compound	case	method	remark	result
Si-H bond oxidation by ClO⁻ in water (Si cluster model Si(SiH₃)F₂-H)	1 M etchant, +3 explicit H2O, multi-step oxidation	ωB97M-V/SMD//B3LYP-D4	this method missed its lab check; no saddle was found, so a constrained structure stands in for it	electronic energy of the first transition state relative to the separated reactants (Si-O forms) -31.2 kJ/mol
Si-Si back-bond oxidation of corner SiF-Si on an H-saturated Si10 cluster mimicking a (111) silicon face, by ClO⁻ anions in water	1 M etchant, +3 explicit H2O, multi-step oxidation	ωB97M-V/SMD//B3LYP-D4	this method missed its lab check; the vibrations don't confirm a saddle	electronic energy of the first transition state relative to the separated reactants (Si-O forms) -26.6 kJ/mol
HCl-induced splitting of In(OH)F(H₂O)-OIn(OH)₂(H₂O) (In₂O₃ model cluster) at its In–O bond under aqueous conditions	microsolvated by 3 additional H2O, c(preassociated etchant) = 1 mol/L, entering ligand first adds to the metal center	ωB97M-V/SMD//B3LYP-D4	this method missed its lab check; includes the metal's uptake of water; the metal may hold too few waters; forms with a further bridge, which can be much lower, were left out	electronic energy of the first transition state relative to the separated reactants (In-Cl forms) -154.6 kJ/mol; electronic energy of the second transition state relative to the separated reactants (In-O breaks) -161.4 kJ/mol
the aqueous cleavage of the In-N bond of In(OH)2(H2O)-NHIn(OH)2(H2O) (a cluster model of InN) by H3PO4	3 further explicit waters, etchant at 1 mol/L, a path on which the metal first binds the new group	ωB97M-V/SMD//B3LYP-D4	this method missed its lab check; includes the metal's uptake of water; the metal may hold too few waters; forms with a further bridge, which can be much lower, were left out	electronic energy of the first transition state relative to the separated reactants (In-O forms) -156.8 kJ/mol; electronic energy of the intermediate relative to the separated reactants (with the bond whole and a new group other than water on the metal) -196.1 kJ/mol; electronic energy of the second transition state relative to the separated reactants (In-N breaks and H transfer) -119.7 kJ/mol; electronic energy of the product complex relative to the separated reactants -201.5 kJ/mol